Calculated properties

CO adsorbed at the a-HfO₂ surface with an F density of 6.7 per nm² (intact molecule, surface coverage 0.84 nm^-2) was studied in r²SCAN+rVV10 (remark: one small patch, and a learned potential made the glass; the surface is metastable, as it has a lower form), where its closest bonding distance of adsorbate C to surface Hf equals 2.54 Å and its largest change in C-O bond length on adsorption equals -0.007 Å.